Simulation summary

crystal & symmetry & functional & remark & spin polarisation near the Fermi level [%] \\
\hline
TiIrCoAl & P4mm & DFT (PBEsol) & doubtful & 14.14 \\